DFT results

Calculations on an Al<sub>2</sub>Ga<sub>4</sub>Au<sub>3</sub>(10-11) slab (P-3m1) with DFT (r2SCAN) yield a surface energy σ of 0.92 J/m^2. Calculations on Co7Ge3 (C2/m) with DFT (r2SCAN) yield a net magnetic moment μ of 1.00 μ_B/atom. Calculations on BaYO(BO₃) (Pnma) with DFT (r2SCAN) yield a V/N of 14.7 Å³/atom. With DFT (r2SCAN), we obtain for Be<sub>5</sub>CaP<sub>4</sub> (P2/m) a net magnetic moment μ of 0.00 μ_B/atom.